DFT results

[r2SCAN meta-GGA] PdFeSi in P4/nmm: bulk resistivity times mean free path along the axis where the product is largest = 46.5 ×10⁻¹⁶ Ω m², degree of transport spin polarisation = 40 %
[r2SCAN meta-GGA] AuSc₄SiN in Cmcm: plasma frequency = 1.29 eV, Fermi velocity v_F (rms) = 1.64 ×10⁵ m/s, bulk resistivity × electron mean free path = 55.7 ×10⁻¹⁶ Ω m², ħω_p,min = 1.28 eV, largest principal plasma frequency = 1.29 eV, resistivity–mean free path product along the best axis = 53.0 ×10⁻¹⁶ Ω m²
[r2SCAN meta-GGA] CuSr₂F₇ in C2/c: total magnetic moment per atom = 0.00 μB/atom
[r2SCAN meta-GGA] Cu₂Pd₇ in C2/m: d ln M/d ln V = 9.10, bulk modulus = 178 GPa